| crystal | space group | case | functional | formation energy [eV per atom] |
|---|---|---|---|---|
| Al2 Co2 Ga2 Mn1 | P4mm | 1 + 1 superlattice | PBEsol | -0.35 |